First-principles data

We ran r²SCAN on Li₃BrCl₂ (space group No. 44) and found that its volume is 22 Å³/atom.
We ran r²SCAN+rVV10 on Ta₂Ti₂C₃ (space group No. 160) and found that its volume is 12 Å³/atom.
We ran GGA-PBEsol on TiAl₂Si₂ (space group No. 164) and found that its formation energy is -0.1 eV/atom.
When ScCu₄Zn (space group No. 216) is calculated with PET-OMat-S (machine-learned potential) (remark: without LO-TO splitting), the highest zone-center phonon frequency is 331 cm-1.
When La₇YSe₁₂ (space group No. 5) is calculated with HSE, the mean distance from La to its 6 nearest neighbours is 3.016 Å and the mean distance from Y to its 6 nearest neighbours is 2.891 Å.
We ran M06-HF on orthorhombic KCN (space group No. 59) and found that its calculated smallest direct gap is 13.55 eV.
When SnGe3 (space group P3m1) (-3% uniaxial strain along [11-20], other dimensions held) is calculated with GFN1-xTB (tight binding), the energy relative to the unstrained cell is 7.487 meV/atom and the uniaxial stress, positive in tension is -3.117 GPa.
When Mo₃S₂Se₄ (space group No. 164) is calculated with optB86b-vdW, the calculated band gap is 0.0 eV.
When pyrochlore Lu₂Ti₂O₇ (at p = 6 GPa) is calculated with GGA-PBEsol, the static dielectric constant is 288.
When Rb₄AuI₂Cl (space group No. 10) is calculated with HSE, the calculated smallest direct gap is 4.078 eV.
We ran r²SCAN on HgIn₄As₄O (space group No. 160) and found that its lowest optical phonon at the zone centre (negative if imaginary) is -51.52 cm⁻¹.
When Cu3Ni (space group Fm-3m) (on the lattice of Cu3Al) is calculated with r²SCAN, the density of states within about 0.2 eV of the Fermi level is 0.425 states/eV per atom, the mean Fermi velocity is 5.693 10⁵ m/s and the largest spin moment on one atom is 0.000 μB.